First-principles data

Within r²SCAN+SOC, a (100)-oriented surface of CaPdBi intermetallic in Pnma (3.7-Å-thick slab) (remark: doubtful: it includes the strain energy of another functional's geometry) is found to have a surface energy of 0.79 J m⁻².